According to r2SCAN meta-GGA, N on O's site in amorphous InGaZnO4 (cooled at 3 K/ps) (at an O site originally bonded to In at 2.06 Å, In at 2.09 Å, In at 2.10 Å, Fermi level at the conduction band minimum, against ½N2 and ½O2) (remark: a learned potential made the glass; not checked against measurements, and a related check on crystals missed; a single hole may be bound too weakly; one site in one model) has a ΔE_f (charge 0) of 4.63 eV.

According to optB88-vdW//rev-vdW-DF2, CH3CH2CH2C adsorbed on Ru(10-11) (remark: the same calculation in rev-vdW-DF2 missed its lab check) has a reaction energy of formation from gaseous CH4 and gaseous H2 of 1.56 eV.

At the r2SCAN+rVV10//rev-vdW-DF2 level, the cyclo[BBB] surface species on molybdenum (321) (remark: the same calculation in rev-vdW-DF2 missed its lab check) shows a reaction energy of formation from gaseous BH3 and gaseous H2 of -4.73 eV.

At the RPBE//rev-vdW-DF2 level, TiCl2 adsorbed on N/Ti-terminated TiN(100) (remark: the same calculation in rev-vdW-DF2 missed its lab check) shows a formation energy (reference species: Ti(s), HCl(g), H2(g)) of -2.83 eV.

At the HSE06 hybrid DFT level, the N_O defect in amorphous Ga2O3 (averaged over sites, Fermi level at E_C, chemical potentials from ½N2 and ½O2) (remark: a learned potential made the glass; not checked against measurements, and a related check on crystals missed) shows a ΔE_f (charge +1) of 6.31 eV and a ΔE_f (charge -1) of 3.17 eV.

At the r2SCAN+rVV10//rev-vdW-DF2 level, Mo((CH3)3CN)2(N(CH3)2) adsorbed on Mo/N-terminated β-Mo2N(001) (remark: the same calculation in rev-vdW-DF2 missed its lab check; the program warned about an electronic state) shows a formation energy w.r.t. Mo(s) + CH4(g) + NH3(g) + H2(g) of 4.76 eV.

According to HSE06 hybrid DFT, a-Ga-Zn-O (Ga:Zn = 1:2) containing an O_i defect (at a site where it rests at charge 0 as a peroxide ion, with O bonded to Zn at 1.97 Å, Ga at 2.21 Å, Zn at 2.24 Å, and O bonded to Zn at 1.93 Å, Zn at 2.00 Å, Fermi level at the conduction band minimum, against ½O2) (remark: a learned potential made the glass; not checked against measurements, and a related check on crystals missed; a single hole may be bound too weakly; one site in one model) has a ΔE_f (charge -1) of 0.26 eV.

At the r2SCAN+rVV10//rev-vdW-DF2 level, SiCl on the (110) surface of tungsten (remark: the same calculation in rev-vdW-DF2 missed its lab check; some starts fell apart, so it may be short-lived) shows a formation energy referenced to gas-phase SiH4, HCl and H2 of -2.82 eV.

At the r2SCAN+rVV10//rev-vdW-DF2 level, adsorbed CH3C on Si-terminated NbSi2(10-12) (remark: the same calculation in rev-vdW-DF2 missed its lab check) shows a reaction energy of formation from gaseous CH4 and gaseous H2 of 1.51 eV.

At the optB88-vdW//rev-vdW-DF2 level, Hf(NH3)F3 adsorbed on HfN(100) exposing both Hf and N atoms (remark: the same calculation in rev-vdW-DF2 missed its lab check; the program warned about an electronic state) shows a formation energy w.r.t. Hf(s) + HF(g) + NH3(g) + H2(g) of -8.20 eV.

At the RPBE//rev-vdW-DF2 level, CH2C adsorbed on Al/Ir-terminated IrAl(110) (remark: the same calculation in rev-vdW-DF2 missed its lab check) shows a reaction energy of formation from gaseous CH4 and gaseous H2 of 2.93 eV.

According to RPBE//rev-vdW-DF2, adsorbed CH3NC(CH2)NCH3 on Si-terminated NiSi2(111) (remark: the same calculation in rev-vdW-DF2 missed its lab check) has a formation energy referenced to gas-phase CH4, NH3 and H2 of 5.56 eV.

At the DD-PBE0 level, an interstitial O2 molecule in amorphous In-Ga-Zn oxide (In:Ga:Zn = 2:3:1) (at a site beside a void where it rests at charge 0 as a triplet O2 molecule, with O bonded to no metal, and O bonded to no metal, Fermi level at the conduction band minimum, against O2 gas) (remark: a learned potential made the glass; not checked against measurements, and a related check on crystals missed; without dispersion; one site in one model; includes a lasting rearrangement of the glass) shows a ΔE_f (charge -2) of -1.37 eV.

According to rev-vdW-DF2, CH2CHCHCH adsorbate on the silicon-terminated (111) face of TiSi2 in the C54 structure (remark: this method missed its lab check; the surface itself rearranges) has a reaction energy of formation from gaseous CH4 and gaseous H2 of 3.80 eV.

At the r2SCAN+rVV10//rev-vdW-DF2 level, SiH2Br(ads) on hex. MoSi2(10-11) (Si-term.) (remark: the same calculation in rev-vdW-DF2 missed its lab check; some starts fell apart, so it may be short-lived) shows a formation energy referenced to gas-phase SiH4, HBr and H2 of -1.57 eV.

At the HSE06 hybrid DFT level, an O vacancy in amorphous In-Ga-Zn oxide (In:Ga:Zn = 2:1:1) (mean over 6 sites with 3 In + 1 Zn around the O site, Fermi level at the conduction band minimum, against ½O2) (remark: a learned potential made the glass; not checked against measurements; some of its traps are shallow in r2SCAN, and may ionise in a larger cell) shows a ΔE_f (charge 0) of 3.40 eV.